- hexagonal Hf2Mn2AlC3 (P63/mmc): r2SCAN meta-GGA largest atom-resolved magnetic moment 2.21 μ_B, magnetic polarization J 0.00 T, spin polarization ratio at the Fermi energy (absolute value) 0.00 %, energy of the lowest non-ferromagnetic order relative to the ferromagnetic state -34.5 meV per magnetic atom
- orthorhombic Sr2Mg3S5 (Pnnm): r2SCAN meta-GGA ΔH_f -1.82 eV atom⁻¹
- Ca3CrO4 (Pmmm): HSE06 hybrid DFT theoretical minimum vertical gap between the valence and conduction bands 2.21 eV
- rhombohedral CaIr3 (R3m): r2SCAN meta-GGA volume 17.0 A^3/atom
- trigonal CoPdSb2 (P-3m1): r²SCAN+rVV10 largest atom-resolved magnetic moment 0.52 μ_B, magnetic polarization J 0.00 T, spin polarization ratio at the Fermi energy (absolute value) 0.00 %, energy of the lowest non-ferromagnetic order relative to the ferromagnetic state -8 meV per magnetic atom
- cubic Ta3V (Pm-3n): r2SCAN meta-GGA volume 17.4 A^3/atom
- monoclinic Y3Mg2NbN6 (C2/m), (131) surface: r2SCAN meta-GGA surface energy σ 0.97 J/m2
- monoclinic Fe7As16 (C2/m): r2SCAN meta-GGA ΔH_f -0.05 eV atom⁻¹